Computed values

According to transition-state theory on rev-vdW-DF2//r2SCAN+rVV10, the reaction N-H* + Ru(EtCp)2 → N-Ru(EtCp)* + EtCpH (Ru(EtCp)2 = bis(ethylcyclopentadienyl)ruthenium) at a full inhibitor layer of (3-aminopropyl)triethoxysilane (bound by APTES → SiC9H22NO3* + H*; 1.7 per nm²), less one molecule per cell, on amorphous Si₃N₄ with surface densities of 4.3 NH₂ and 4.3 NH per nm² (1.16 nm² slab cell, gas phase at 10 Pa) (remark: not checked against measurements; its edge-sharing tetrahedra may be unusually reactive; one patch of a glass that a learned potential made; the separated products may be too high; the slab has a lower form; with estimated vibrations) has an Arrhenius activation energy for desorption of the gaseous product at 250 °C of 0.80 eV and a base-10 logarithm of the product desorption rate constant in s⁻¹ at 250 °C of 10.7.
According to transition-state theory on HSE06-D3(BJ)//r2SCAN+rVV10, the reaction Mo(CO)6 → Mo(CO)5* + CO on a-HfO₂ (F coverage: 6.7 nm⁻²) (1.19 nm² slab cell, gas phase at 10 Pa) (remark: not checked against measurements; one patch of a glass that a learned potential made; the slab has a lower form) has an Arrhenius activation energy for desorption of the gaseous product at 250 °C of 0.27 eV and a base-10 logarithm of the product desorption rate constant in s⁻¹ at 250 °C of 12.8.
According to transition-state theory on ωB97M-V//r2SCAN+rVV10, the reaction O-H* + Si(NCO)4 → O-Si(NCO)3* + HNCO on SiOCH model surface of methylated a-SiO₂ (2.8 Si-CH₃/nm², 1.4 OH/nm²) (1.45 nm² slab cell, gas phase at 10 Pa) (remark: not checked against measurements; one patch of a glass that a learned potential made; the slab may have a lower form) has an Arrhenius activation energy for desorption of the gaseous product at 250 °C of 0.38 eV and a base-10 logarithm of the product desorption rate constant in s⁻¹ at 250 °C of 11.6.
According to transition-state theory on rev-vdW-DF2//r2SCAN+rVV10, the reaction [C6H6N]* + Hf(MeCp)2Me2 → Me* + [C6H6N]Hf(MeCp)2Me (Hf(MeCp)2Me2 = dimethylbis(methylcyclopentadienyl)hafnium) at a full inhibitor layer of aniline (bound by aniline → C6H6N* + ½ H2; 5.4 per nm²) on bare Cu(111) surface (1.48 nm² slab cell, gas phase at 10 Pa) (remark: not checked against measurements; a surface atom is drawn up, over an unknown barrier; the separated products may be too high; with estimated vibrations) has an Arrhenius activation energy for desorption of the gaseous product at 250 °C of 1.10 eV and a base-10 logarithm of the product desorption rate constant in s⁻¹ at 250 °C of 8.4.
According to transition-state theory on optB88-vdW//r2SCAN+rVV10, the reaction [C3H4F3S]* + Ru(tmm)(CO)3 → [C3H4F3S]Ru(tmm)(CO)2* + CO (Ru(tmm)(CO)3 = tricarbonyl(trimethylenemethane)ruthenium) at a full inhibitor layer of CF3C2H4SH (bound by CF3C2H4SH → C3H4SF3* + ½ H2; 5.7 per nm²), less one molecule per cell, on bare Ru(0001) surface (1.57 nm² slab cell, gas phase at 10 Pa) (remark: not checked against measurements; other bonds change too; the reference layer relaxed to a lower form; the separated products may be too high; with estimated vibrations) has an Arrhenius activation energy for desorption of the gaseous product at 250 °C of 1.45 eV and a base-10 logarithm of the product desorption rate constant in s⁻¹ at 250 °C of 0.7.
At the transition-state theory on HSE06-D3(BJ)//r2SCAN+rVV10 level, the reaction Ru(tmm)(CO)3 → C7H5O3Ru* + H* (by C-H scission, and then H2O leaves to the gas; Ru(tmm)(CO)3 = tricarbonyl(trimethylenemethane)ruthenium) at a full inhibitor layer of (dimethylamino)trimethylsilane (bound by SiMe3(NMe2) + H* → SiC3H9* + C2H7N; 2.8 per nm²) on native cobalt oxide, modelled as wurtzite CoO(0001) with 5.7 bridging OH/nm² (1.40 nm² slab cell, gas phase at 10 Pa) (remark: not checked against measurements; with estimated vibrations) shows an Arrhenius activation energy for desorption of the gaseous product at 250 °C of 1.12 eV and a base-10 logarithm of the product desorption rate constant in s⁻¹ at 250 °C of 6.0.
At the transition-state theory on optB88-vdW//r2SCAN+rVV10 level, the reaction CHO2* + H2 → HCOOH + H* at a full inhibitor layer of HCOOH (bound by HCOOH → CHO2* + ½ H2; 5.6 per nm²) on clean (100)-oriented TiN surface (1.78 nm² slab cell, gas phase at 10 Pa) (remark: r2SCAN+rVV10 missed its lab check on layers' densities and losses) shows an Arrhenius activation energy for desorption of the gaseous product at 250 °C of 1.05 eV and a base-10 logarithm of the product desorption rate constant in s⁻¹ at 250 °C of 7.0.
According to transition-state theory on r2SCAN+rVV10, the reaction Ru(dmbd)(CO)3 → Ru(dmbd)(CO)2* + CO (Ru(dmbd)(CO)3 = tricarbonyl(2,3-dimethylbutadiene)ruthenium) on a-Al₂O₃ (F coverage: 7.2 nm⁻²) (1.11 nm² slab cell, gas phase at 10 Pa) (remark: not checked against measurements; one patch of a glass that a learned potential made; the slab has a lower form) has an Arrhenius activation energy for desorption of the gaseous product at 250 °C of 0.11 eV, a lg(A/s⁻¹), desorption of the gaseous product, T = 250 °C of 13.9 and a base-10 logarithm of the product desorption rate constant in s⁻¹ at 250 °C of 12.9.
At the transition-state theory on ωB97M-V//r2SCAN+rVV10 level, the reaction O-H* + MoO2(acac)2 → O-MoO2(acac)* + Hacac (MoO2(acac)2 = bis(acetylacetonato)dioxomolybdenum) on hydroxylated monoclinic ZrO₂ (-111) surface with a bridging OH density of 4.5 nm⁻² (1.33 nm² slab cell, gas phase at 10 Pa) (remark: not checked against measurements; with estimated vibrations) shows an Arrhenius activation energy for desorption of the gaseous product at 250 °C of 0.91 eV and a base-10 logarithm of the product desorption rate constant in s⁻¹ at 250 °C of 8.3.
At the transition-state theory on HSE06-D3(BJ)//r2SCAN+rVV10 level, the reaction Ru(tmm)(CO)3 → Ru(tmm)(CO)2* + CO (Ru(tmm)(CO)3 = tricarbonyl(trimethylenemethane)ruthenium) at a full inhibitor layer of (dimethylamino)trimethylsilane (bound by SiMe3(NMe2) + H* → SiC3H9* + C2H7N; 2.3 per nm²), less one molecule per cell, on hydroxylated rutile SnO₂(110) surface, terminal OH density 4.7 nm⁻² and bridging OH density 4.7 nm⁻² (1.29 nm² slab cell, gas phase at 10 Pa) (remark: not checked against measurements; sensitive to the slab's thickness; with estimated vibrations) shows an Arrhenius activation energy for desorption of the gaseous product at 250 °C of 0.08 eV and a base-10 logarithm of the product desorption rate constant in s⁻¹ at 250 °C of 12.4.
According to transition-state theory on rev-vdW-DF2//r2SCAN+rVV10, the reaction C8H20NSi* + H2 → SiMe2(nBu)(NMe2) + H* at a full inhibitor layer of butyl(dimethylamino)dimethylsilane (bound by SiMe2(nBu)(NMe2) → SiC8H20N* + ½ H2; 2.0 per nm²) on bare Mo(110) (1.54 nm² cell, gas at 10 Pa) (remark: r2SCAN+rVV10 missed its lab check on layers' densities and losses) has an Arrhenius activation energy for desorption of the gaseous product at 250 °C of 0.92 eV and a base-10 logarithm of the product desorption rate constant in s⁻¹ at 250 °C of 10.8.
According to transition-state theory on r2SCAN+rVV10, the reaction C6H6N* + H* → aniline at a full inhibitor layer of aniline (bound by aniline + OH* → C6H6N* + H2O; 3.3 per nm²) on La₂O₃(0001) (hexagonal, hydroxylated, 10.0 OH/nm²) (in-plane cell area 1.20 nm²) (remark: this method missed its lab check on layers' densities and losses; other bonds change too; the slab has a lower form; the surface has many forms, and lower ones may exist) has an Arrhenius activation energy for desorption of the gaseous product at 250 °C of 0.87 eV, a lg(A/s⁻¹), desorption of the gaseous product, T = 250 °C of 18.0 and a base-10 logarithm of the product desorption rate constant in s⁻¹ at 250 °C of 9.5.
According to transition-state theory on r2SCAN+rVV10, the reaction Ru(tmm)(CO)3 → Ru(tmm)(CO)2* + CO (Ru(tmm)(CO)3 = tricarbonyl(trimethylenemethane)ruthenium) on Si(100)-(2×1):NH₂,H (one pair per dimer, NH₂ confined to one side of the dimer row) (1.18 nm² slab cell, gas phase at 10 Pa) (remark: not checked against measurements) has an Arrhenius activation energy for desorption of the gaseous product at 250 °C of 0.10 eV, a lg(A/s⁻¹), desorption of the gaseous product, T = 250 °C of 13.8 and a base-10 logarithm of the product desorption rate constant in s⁻¹ at 250 °C of 12.9.
According to transition-state theory on optB88-vdW//r2SCAN+rVV10, the reaction C4H9S* + H2 → BuSH + H* at a full inhibitor layer of butanethiol (bound by BuSH → C4H9S* + ½ H2; 6.1 per nm²) on bare Co(0001) surface (1.47 nm² slab cell, gas phase at 10 Pa) (remark: r2SCAN+rVV10 missed its lab check on layers' densities and losses) has an Arrhenius activation energy for desorption of the gaseous product at 250 °C of 1.20 eV and a base-10 logarithm of the product desorption rate constant in s⁻¹ at 250 °C of 7.2.
According to transition-state theory on r2SCAN+rVV10, the reaction O-H* + HfCp2Cl2 → O-Hf(C5H5)2Cl* + HCl (HfCp2Cl2 = dichlorobis(cyclopentadienyl)hafnium) on amorphous RuO₂ film on Ru(0001) bearing 3.8 OH/nm² (model of the native oxide on Ru) (1.57 nm² slab cell, gas phase at 10 Pa) (remark: not checked against measurements; one patch of a glass that a learned potential made) has an Arrhenius activation energy for desorption of the gaseous product at 250 °C of 0.49 eV, a lg(A/s⁻¹), desorption of the gaseous product, T = 250 °C of 15.2 and a base-10 logarithm of the product desorption rate constant in s⁻¹ at 250 °C of 10.4.
According to transition-state theory on r2SCAN+rVV10, the reaction C4H7O* + H2O → butanal + OH* at a full inhibitor layer of butanal (bound by butanal → C4H7O* + H*; 3.8 per nm²) on bare C54-TiSi2(001) (1.57 nm² cell, gas at 10 Pa) (remark: this method missed its lab check on layers' densities and losses; the slab has a lower form) has an Arrhenius activation energy for desorption of the gaseous product at 250 °C of 1.26 eV, a lg(A/s⁻¹), desorption of the gaseous product, T = 250 °C of 17.6 and a base-10 logarithm of the product desorption rate constant in s⁻¹ at 250 °C of 5.5.
According to transition-state theory on HSE06-D3(BJ)//r2SCAN+rVV10, the reaction Ru(dmpd)* + H2 → RuH* + Hdmpd on AlN(0001), with NH2 on three in four of the top Al atoms and NH3 on the rest, carrying the product of N-H* + Ru(dmpd)2 → N-Ru(dmpd)* + Hdmpd (1.00 nm² slab cell, gas phase at 10 Pa) (remark: not checked against measurements; a structure isn't fully relaxed; the polar slab has an unscreened field; the precursor's own reaction is doubtful; the reference surface relaxed to a lower form) has an Arrhenius activation energy for desorption of the gaseous product at 250 °C of 2.27 eV and a base-10 logarithm of the product desorption rate constant in s⁻¹ at 250 °C of -2.5.
According to transition-state theory on r2SCAN+rVV10, the reaction [C3H5O]* + MoCl5 → Cl* + [C3H5O]MoCl4 at a full inhibitor layer of acetone (bound by acetone → C3H5O* + ½ H2; 4.7 per nm²) on bare W(110) (1.48 nm² cell, gas at 10 Pa) (remark: not checked against measurements; each molecule is taken to wait as the bound ion; with estimated vibrations) has an Arrhenius activation energy for desorption of the gaseous product at 400 °C of 1.69 eV, a lg(A/s⁻¹), desorption of the gaseous product, T = 400 °C of 20.2 and a base-10 logarithm of the product desorption rate constant in s⁻¹ at 400 °C of 7.5.
At the transition-state theory on r2SCAN+rVV10 level, the reaction Ru(tmm)(CO)3 → Ru(tmm)(CO)2* + CO (Ru(tmm)(CO)3 = tricarbonyl(trimethylenemethane)ruthenium) at a full inhibitor layer of aniline (bound by aniline + OH* → C6H6N* + H2O; 2.7 per nm²), less one molecule per cell, on amorphous MoO3 with 4.1 OH per nm² (a model of molybdenum's native oxide) (1.46 nm² cell, gas at 10 Pa) (remark: not checked against measurements; a structure isn't fully relaxed; one patch of a glass that a learned potential made; with estimated vibrations) shows an Arrhenius activation energy for desorption of the gaseous product at 250 °C of 0.15 eV, a lg(A/s⁻¹), desorption of the gaseous product, T = 250 °C of 14.2 and a base-10 logarithm of the product desorption rate constant in s⁻¹ at 250 °C of 12.7.
At the transition-state theory on optB88-vdW//r2SCAN+rVV10 level, the reaction Ru(dmpd)* + H2 → RuH* + Hdmpd on amorphous Ta2O5 with 4.7 OH per nm², carrying the product of O-H* + Ru(dmpd)2 → O-Ru(dmpd)* + Hdmpd (1.27 nm² cell, gas at 10 Pa) (remark: not checked against measurements; one patch of a glass that a learned potential made; the precursor's own reaction is doubtful; the reference surface relaxed to a lower form; the slab has a lower form) shows an Arrhenius activation energy for desorption of the gaseous product at 250 °C of 3.07 eV and a base-10 logarithm of the product desorption rate constant in s⁻¹ at 250 °C of -9.4.
According to transition-state theory on optB88-vdW//r2SCAN+rVV10, the reaction Ge-H* + MoOCl4 → Ge-MoOCl3* + HCl on Si₀.₅Ge₀.₅(100)(2×1) at 1 ML H coverage (one H on each dimer atom) (1.22 nm² slab cell, gas phase at 10 Pa) (remark: not checked against measurements; one random arrangement of the alloy; with estimated vibrations) has an Arrhenius activation energy for desorption of the gaseous product at 250 °C of 0.17 eV and a base-10 logarithm of the product desorption rate constant in s⁻¹ at 250 °C of 12.3.
At the transition-state theory on HSE06-D3(BJ)//r2SCAN+rVV10 level, the reaction MoF5* + H2 → MoHF4* + HF on Cu₂O(100) surface with 5.6 bridging OH per nm² (a model of copper's native oxide), on which O-H* + MoF₆ has given O-MoF₅* + HF, carrying that product (1.43 nm² slab cell, gas phase at 10 Pa) (remark: not checked against measurements; its electronic state is in doubt; other bonds change too; the precursor's own reaction is doubtful) shows an Arrhenius activation energy for desorption of the gaseous product at 250 °C of 0.44 eV and a base-10 logarithm of the product desorption rate constant in s⁻¹ at 250 °C of 11.3.